We ran ωB97M-V//PBE0-D3(BJ) on the gas-phase reaction GeMe3(NHiPr) → GeHMe3 + HN=CMe2 (remark: not checked against measurements) and found that its HTS − H_reactants at 298 K, single step is 292.9 kJ mol⁻¹, its Gibbs free energy of activation at 298 K and 1 bar (one step) is 297 kJ mol⁻¹, its Gibbs free energy of activation at 500 K and 1 bar (one step) is 299 kJ mol⁻¹ and its Gibbs free energy of activation at 700 K and 1 bar (one step) is 300 kJ mol⁻¹. We ran r²SCAN on an O atom (bonded to 2 Ga and 1 Zn; 3.61 Å from the defect) at interstitial H (charge -1; as H on metal; nearest metals Ga at 1.5 Å, Zn at 2.6 Å, Ga at 3.0 Å, Ga at 3.0 Å and Ga at 3.1 Å) in a-InGaZnO (In:Ga:Zn = 1:3:2) (remark: such values missed their lab check; a learned potential made the glass; usually not the lowest form at this charge) and found that its ¹⁷O quadrupolar coupling constant C_Q is 4.87 MHz and its quadrupolar asymmetry is 0.48. We ran HISS on an interstitial N2 molecule in amorphous In-Ga oxide (In:Ga = 1:1) (at a site beside a void where it rests at charge 0 as an N2 molecule, with N bonded to In at 2.50 Å, and N bonded to no metal, Fermi level at the conduction band minimum, against N2 gas) (remark: a learned potential made the glass; not checked against measurements; without dispersion; one site in one model) and found that its ΔEf (charge 0) is 1.51 eV. We ran ωB97M-V//ωB97X-D3(BJ) on gaseous c-C3F6 (name: hexafluorocyclopropane) and found that its contribution of carbon 2p atomic orbitals to the molecular orbital holding the excess electron in the relaxed anion is 49 %, its contribution of fluorine 2p atomic orbitals to the molecular orbital holding the excess electron in the relaxed anion is 37 %, its contribution of fluorine 2s atomic orbitals to the molecular orbital holding the excess electron in the relaxed anion is 6 %, its fraction of the relaxed anion's excess-electron orbital outside the occupied free-atom shells is 8 % and its √⟨r²⟩ of the excess-electron orbital at the anion's equilibrium structure is 1.7 Å.